First-principles data

compound	space group	method	electronic contribution to the dielectric constant from r2SCAN
BaCa7Br8F8	Cmm2	r2SCAN meta-GGA	3.14
Hg3SbS4Cl	R3	r2SCAN meta-GGA	6.07
Cd2SbP2Br	C2/c	r2SCAN meta-GGA	8.51
Cs2InCl4	C2/m	r2SCAN meta-GGA	3.22
HgAl2S4	Fd-3m	r2SCAN meta-GGA	6.77
ilmenite-type MgGeO3	R-3	r2SCAN meta-GGA	3.38
Mg3P2	P-3m1	r2SCAN meta-GGA	7.85
LiBiSe2	R-3m	r2SCAN meta-GGA	10.59
SrGa2Br6	Pnma	r2SCAN meta-GGA	3.44
NaBiTi2O6	R3	r2SCAN meta-GGA	6.01
LaSnI5	Cmcm	r2SCAN meta-GGA	5.55
NaBeBN2	Ima2	r2SCAN meta-GGA	3.74